| Crystal | System | Method | Remark | Result |
|---|---|---|---|---|
| In0.5Ga0.5As on InP(001) with Cu incorporated interstitially at the interface | 1.43 x 10^14 cm^-2 | HSE06 | - | energy of an interstitial in InP away from the interface, relative to the main interface site 0.02 eV; interfacial interstitial energy relative to the main interface site -0.05 eV; energy of an interstitial in In0.5Ga0.5As away from the interface, relative to the main interface site -0.11 eV |
| Sb substituting for Si at the CoSi2(001)/Si(001) interface with a half monolayer of Co | 1.69 x 10^14 cm^-2 | r2SCAN | the contact is strongly strained; an idealized interface; this method failed its lab check | E_rel (Si site, CoSi2 interior, main interface site = 0) 1.31 eV |
| Se in place of Si at the interface of Er3Si5(0001) on Si(111) | 1.3×10¹⁴ per cm² | HSE06 | this method puts another site lower; a lone dopant may differ; an idealized interface; the same calculation in r2SCAN failed its lab check | energy of the substitutional solute deep inside the Si region, relative to the primary interface site 1.86 eV; ΔE (substituting for Si in Si atomic layer 3, relative to the main interface site) 1.73 eV; energy for Si-site substitution in the second Er3Si5 atomic layer with respect to the main interfacial site -0.06 eV; E_rel (Si site, Er3Si5 interior, main interface site = 0) -0.81 eV |
| Na as an interstitial at the interface of Si0.5Ge0.5 on Si(001) | 1.69×10¹⁴ per cm² | HSE06 | the alloy is an ordered stand-in | energy of an interstitial in Si away from the interface, relative to the main interface site 0.21 eV; interfacial interstitial energy relative to the main interface site 0.00 eV; energy of an interstitial in Si0.5Ge0.5 away from the interface, relative to the main interface site -0.03 eV |
| La substituting for Ti at the TiSi(111)/Si(001) interface | 1.12 x 10^14 cm^-2 | r2SCAN | an idealized interface; this method failed its lab check | energy for Ti-site substitution in the second TiSi atomic layer with respect to the main interfacial site 0.00 eV; E_rel (Ti site, TiSi interior, main interface site = 0) 3.00 eV |
| F in place of O at the interface of Pt(110) on β-Ga2O3(100) | 1.89×10¹⁴ per cm² | HSE06 | a lone dopant may differ; an idealized interface; the same calculation in r2SCAN failed its lab check on Si and Ge | −E_seg for a dopant on the O site in bulk β-Ga2O3, with E_seg = E(main interface site) − E(bulk) 1.58 eV; energy of the impurity substituting for O in the fifth atomic layer of β-Ga2O3, relative to the main interface site 0.64 eV; defect energy difference from the main interface site, O-substitutional in layer 1 of β-phase Ga2O3 0.00 eV |
| In0.5Ga0.5As on InP(001) with H incorporated interstitially at the interface | 1.43 x 10^14 cm^-2 | r2SCAN | - | energy of an interstitial in InP away from the interface, relative to the main interface site 0.02 eV; interfacial interstitial energy relative to the main interface site 0.00 eV; energy of an interstitial in In0.5Ga0.5As away from the interface, relative to the main interface site -0.04 eV |
| Si(110)/SiO2 interface with interstitial Cl, abrupt model | 1.59 x 10^14 cm^-2 | HSE06 | another sort of site lies lower; a nearly equal site gives another shift; energies inside the oxide are probably several eV too high; a lone dopant may differ; an idealized interface; this method failed its lab check | energy of an interstitial in Si away from the interface, relative to the main interface site 2.01 eV; substitutional site energy on the O site at the interface, relative to the main interface site -1.24 eV; interfacial interstitial energy relative to the main interface site 0.00 eV; energy of an interstitial in SiO2 away from the interface, relative to the main interface site 1.24 eV |
| Ru substituting for Ni at the NiSi(010)/Si(001) interface | 1.69 x 10^14 cm^-2 | r2SCAN | an idealized interface; this method failed its lab check | energy of the substitutional solute deep inside the Si region, relative to the primary interface site 2.45 eV; energy for Ni-site substitution in the second NiSi atomic layer with respect to the main interfacial site 0.00 eV; relative energy (substituting for Ni in atomic layer 3 of NiSi, vs. main interface site) 0.18 eV; E_rel (Ni site, NiSi interior, main interface site = 0) 0.35 eV |
| Ga substituting for Ge or Si at the Ge/Si(111) heterointerface | 1.95 x 10^14 cm^-2 | HSE06 | - | energy of the substitutional solute deep inside the Si region, relative to the primary interface site 0.53 eV; relative energy E_rel on a lattice site in the 1st atomic plane of Ge (main interface site taken as zero) 0.06 eV; ΔE (substituting for Ge in Ge atomic layer 2, relative to the main interface site) 0.00 eV; energy of the substitutional solute deep inside the Ge region, relative to the primary interface site -0.08 eV |
| Sb in place of Si at the interface of SiO2 on 4H-SiC(0001) | 1.74×10¹⁴ per cm² | r2SCAN | energies inside the oxide are probably several eV too high; an idealized interface; this method failed its lab check | substitutional site energy on the Si site in the interior of 4H-SiC, relative to the main interface site 1.06 eV; E(Si site, 5th atomic layer of 4H-SiC) − E(main interface site) 1.01 eV; energy relative to the main interface site for a dopant substituting for Si in the 3rd atomic layer of 4H-SiC 0.80 eV; ΔE for Si-site substitution in atomic layer 1 of 4H-SiC, referenced to the main interface site 0.00 eV; E_rel (Si site, SiO2 interior, main interface site = 0) 2.57 eV |
| B in place of Si at the interface of TiC(111) on 4H-SiC(0001) | 3.05×10¹⁴ per cm² | HSE06 | a lone dopant may differ; an idealized interface; the same calculation in r2SCAN failed its lab check on Si and Ge | substitutional site energy on the Si site in the interior of 4H-SiC, relative to the main interface site 2.12 eV; energy relative to the main interface site for a dopant substituting for Si in the 3rd atomic layer of 4H-SiC 1.07 eV; ΔE for Si-site substitution in atomic layer 1 of 4H-SiC, referenced to the main interface site 0.00 eV |
| S in place of Ge or Si at the interface of Si0.75Ge0.25 on Si(110) | 1.19×10¹⁴ per cm² | r2SCAN | the alloy is an ordered stand-in | energy of the substitutional solute deep inside the Si region, relative to the primary interface site 0.09 eV; energy of an interstitial in Si away from the interface, relative to the main interface site 0.19 eV; energy on the substitutional site in the fifth atomic layer of Si relative to the main interface site 0.09 eV; ΔE (substituting for Si in Si atomic layer 3, relative to the main interface site) 0.08 eV; ΔE (substituting for Si in Si atomic layer 2, relative to the main interface site) 0.07 eV; relative energy E_rel on a lattice site in the 1st atomic plane of Si (main interface site taken as zero) 0.07 eV |
| B replacing Si at the interface between C49-TiSi2(010) and Si(001) | 1.69 x 10^14 cm^-2 | HSE06 | another sort of site lies lower; the contact is strongly strained; an idealized interface; the same calculation in r2SCAN failed its lab check | energy of the substitutional solute deep inside the Si region, relative to the primary interface site 0.66 eV; ΔE (substituting for Si in Si atomic layer 3, relative to the main interface site) 0.05 eV; ΔE (substituting for Si in Si atomic layer 2, relative to the main interface site) 0.00 eV; interfacial interstitial energy relative to the main interface site -0.98 eV; E_bulk − E_interface for a substitutional dopant on the Si site of C49-TiSi2, with E_interface taken at the main interface site -0.52 eV |
| Si_Ga at the Au(001)/GaAs(001) interface | 1.56 x 10^14 cm^-2 | r2SCAN | a lone dopant may differ; an idealized interface; this method failed its lab check on Si and Ge | E_rel (Ga site, GaAs interior, main interface site = 0) 1.13 eV; energy for Ga-site substitution in the seventh GaAs atomic plane with respect to the main interfacial site 0.89 eV; relative energy (substituting for Ga in atomic layer 3 of GaAs, vs. main interface site) 0.36 eV; E(Ga site, 1st atomic layer of GaAs) − E(main interface site) 0.00 eV |
| Co substituting for Ni at the NiSi(010)/Si(001) interface | 1.69 x 10^14 cm^-2 | r2SCAN | an idealized interface; this method failed its lab check | energy of an interstitial in Si away from the interface, relative to the main interface site 2.57 eV; energy for Ni-site substitution in the second NiSi atomic layer with respect to the main interfacial site 0.06 eV; relative energy (substituting for Ni in atomic layer 3 of NiSi, vs. main interface site) 0.00 eV; E_rel (Ni site, NiSi interior, main interface site = 0) 0.09 eV |
| Ge- or Si-site As at the SiO2-on-Si0.5Ge0.5(001) interface | 1.62 x 10^14 cm^-2 | r2SCAN | energies inside the oxide are probably several eV too high; an idealized interface; this method failed its lab check | E(Si site, 1st atomic layer of Si0.5Ge0.5) − E(main interface site) 3.01 eV; E_rel (Si site, SiO2 interior, main interface site = 0) 6.25 eV; E_rel (O site, SiO2 interior, main interface site = 0) 0.77 eV |
| NiSi2(110)/Si(110) interface with Co substituted for Ni | 1.59 x 10^14 cm^-2 | r2SCAN | an idealized interface; this method failed its lab check | energy of an interstitial in Si away from the interface, relative to the main interface site 3.01 eV; E(Ni site, 1st atomic layer of NiSi2) − E(main interface site) 0.26 eV; energy for Ni-site substitution in the second NiSi2 atomic layer with respect to the main interfacial site 0.00 eV; E_rel (Ni site, NiSi2 interior, main interface site = 0) -0.11 eV |
| F as an interstitial at the interface of TiC(111) on 4H-SiC(0001) | 3.05×10¹⁴ per cm² | HSE06 | a lone dopant may differ; an idealized interface; the same calculation in r2SCAN failed its lab check on Si and Ge | ΔE of the interstitial in bulk 4H-SiC, referenced to the main interface site 4.23 eV; interfacial interstitial energy relative to the main interface site 0.00 eV; energy of an interstitial in TiC away from the interface, relative to the main interface site 1.75 eV |
| Zr in place of Ti at the interface of TiSi(111) on Si(001) | 1.12×10¹⁴ per cm² | HSE06 | an idealized interface; the same calculation in r2SCAN failed its lab check | energy for Ti-site substitution in the second TiSi atomic layer with respect to the main interfacial site 0.00 eV; E_rel (Ti site, TiSi interior, main interface site = 0) 0.43 eV |
| Sc in place of Ni at the interface of NiSi(101) on Si(111) | 1.95×10¹⁴ per cm² | r2SCAN | another sort of site lies lower; a lone dopant may differ; an idealized interface; this method failed its lab check | energy of an interstitial in Si away from the interface, relative to the main interface site 2.43 eV; interfacial interstitial energy relative to the main interface site -0.31 eV; energy for Ni-site substitution in the second NiSi atomic layer with respect to the main interfacial site 0.00 eV; E_rel (Ni site, NiSi interior, main interface site = 0) 2.02 eV; E_rel (Si site, NiSi interior, main interface site = 0) 0.83 eV |
| N substituting for Ge or Si at the Ge/Si(110) heterointerface | 1.59 x 10^14 cm^-2 | r2SCAN | another sort of site lies lower | energy of an interstitial in Si away from the interface, relative to the main interface site -0.25 eV; energy of the substitutional solute deep inside the Si region, relative to the primary interface site 0.17 eV; energy on the substitutional site in the fifth atomic layer of Si relative to the main interface site 0.17 eV; ΔE (substituting for Si in Si atomic layer 3, relative to the main interface site) 0.16 eV; interfacial interstitial energy relative to the main interface site -0.27 eV; ΔE (substituting for Si in Si atomic layer 2, relative to the main interface site) 0.10 eV |
| Ge in place of Si at the interface of WSi2(110) on Si(001) | 1.12×10¹⁴ per cm² | r2SCAN | an idealized interface; this method failed its lab check | energy of the substitutional solute deep inside the Si region, relative to the primary interface site 0.11 eV; ΔE (substituting for Si in Si atomic layer 7, with respect to the main interfacial site) 0.10 eV; ΔE (substituting for Si in Si atomic layer 3, relative to the main interface site) 0.07 eV; ΔE (substituting for Si in Si atomic layer 2, relative to the main interface site) 0.07 eV; relative energy E_rel on a lattice site in the 1st atomic plane of Si (main interface site taken as zero) 0.00 eV; E_rel (Si site, WSi2 interior, main interface site = 0) 0.87 eV |
| arsenic replacing silicon at the interface between TiSi(001) and Si(111) | 1.95 x 10^14 cm^-2 | HSE06 | the contact is strongly strained; an idealized interface; the same calculation in r2SCAN failed its lab check | energy of the substitutional solute deep inside the Si region, relative to the primary interface site 1.08 eV; ΔE (substituting for Si in Si atomic layer 3, relative to the main interface site) 0.82 eV; E(Si site, 1st atomic layer of TiSi) − E(main interface site) 0.00 eV; E_rel (Si site, TiSi interior, main interface site = 0) 0.63 eV |
| C replacing Si at the interface between C49-TiSi2(131) and Si(111) | 1.3 x 10^14 cm^-2 | HSE06 | another sort of site lies lower; an idealized interface; the same calculation in r2SCAN failed its lab check | energy of the substitutional solute deep inside the Si region, relative to the primary interface site 0.61 eV; ΔE (substituting for Si in Si atomic layer 3, relative to the main interface site) 0.28 eV; ΔE (substituting for Si in Si atomic layer 2, relative to the main interface site) 0.00 eV; relative energy E_rel on a lattice site in the 1st atomic plane of Si (main interface site taken as zero) 0.20 eV; interfacial interstitial energy relative to the main interface site -0.23 eV; E_bulk − E_interface for a substitutional dopant on the Si site of C49-TiSi2, with E_interface taken at the main interface site 1.31 eV |
| Sb incorporated on Ge or Si sites at the boundary between the Si0.75Ge0.25 layer and the underlying Si(001) | 1.69 x 10^14 cm^-2 | r2SCAN | the alloy is an ordered stand-in | energy for Ge-site substitution in the second Si0.75Ge0.25 atomic layer with respect to the main interfacial site 0.00 eV; E_rel (Si site, Si0.75Ge0.25 interior, main interface site = 0) 0.02 eV; E_rel (Ge site, Si0.75Ge0.25 interior, main interface site = 0) -0.01 eV |
| Si in place of Al or Ga at the interface of Al0.5Ga0.5As on GaAs(001) | 1.56×10¹⁴ per cm² | r2SCAN | - | E_rel (Ga site, GaAs interior, main interface site = 0) -0.01 eV; energy on the Ga site in the eighth atomic layer of GaAs relative to the main interface site 0.00 eV; site energy w.r.t. the main interface site (substituting for Ga, 4th GaAs atomic layer) 0.00 eV; energy for Ga-site substitution in the second GaAs atomic layer with respect to the main interfacial site 0.00 eV; E(Ga site, 1st atomic layer of Al0.5Ga0.5As) − E(main interface site) 0.02 eV; E(Al site, 1st atomic layer of Al0.5Ga0.5As) − E(main interface site) 0.00 eV |
| In_Si substitutional impurity at the TiN(001)∥Si(001) interface | 1.35 x 10^14 cm^-2 | r2SCAN | an idealized interface; this method failed its lab check | energy of the substitutional solute deep inside the Si region, relative to the primary interface site 1.70 eV; ΔE (substituting for Si in Si atomic layer 7, with respect to the main interfacial site) 1.64 eV; ΔE (substituting for Si in Si atomic layer 3, relative to the main interface site) 0.95 eV; ΔE (substituting for Si in Si atomic layer 2, relative to the main interface site) 0.74 eV; relative energy E_rel on a lattice site in the 1st atomic plane of Si (main interface site taken as zero) 0.00 eV |
| selenium replacing silicon at the interface between TiSi(111) and Si(001) | 1.12 x 10^14 cm^-2 | r2SCAN | an idealized interface; this method failed its lab check | energy of the substitutional solute deep inside the Si region, relative to the primary interface site 2.56 eV; ΔE (substituting for Si in Si atomic layer 7, with respect to the main interfacial site) 2.48 eV; ΔE (substituting for Si in Si atomic layer 3, relative to the main interface site) 1.42 eV; relative energy E_rel on a lattice site in the 1st atomic plane of Si (main interface site taken as zero) 0.99 eV; substitutional site energy on the Si site at the interface, relative to the main interface site 0.00 eV; energy for Si-site substitution in the second TiSi atomic layer with respect to the main interfacial site 0.70 eV |
| phosphorus replacing germanium or silicon at the interface of Si0.5Ge0.5 grown on (001)-oriented germanium | 1.55 x 10^14 cm^-2 | r2SCAN | the alloy is an ordered stand-in | energy for Ge-site substitution in the second Si0.5Ge0.5 atomic layer with respect to the main interfacial site 0.00 eV; E_rel (Si site, Si0.5Ge0.5 interior, main interface site = 0) 0.03 eV; E_rel (Ge site, Si0.5Ge0.5 interior, main interface site = 0) -0.06 eV |
| Cu as an interstitial at the interface of SiO2 on Si0.75Ge0.25(001) | 1.66×10¹⁴ per cm² | HSE06 | a nearly equal site gives another shift; energies inside the oxide are probably several eV too high; an idealized interface; this method failed its lab check | energy of an interstitial in Si0.75Ge0.25 away from the interface, relative to the main interface site -0.10 eV; interfacial interstitial energy relative to the main interface site 0.00 eV; energy of an interstitial in SiO2 away from the interface, relative to the main interface site 1.37 eV |
| N substituting for Ge at the interface between GeO2 and the Ge(001) substrate | 1.55 x 10^14 cm^-2 | HSE06 | another sort of site lies lower; energies inside the oxide are probably several eV too high; an idealized interface; this method failed its lab check | energy of the substitutional solute deep inside the Ge region, relative to the primary interface site 0.87 eV; ΔE (substituting for Ge in Ge atomic layer 2, relative to the main interface site) 0.00 eV; substitutional site energy on the O site at the interface, relative to the main interface site -0.56 eV; E_rel (Ge site, GeO2 interior, main interface site = 0) 6.92 eV |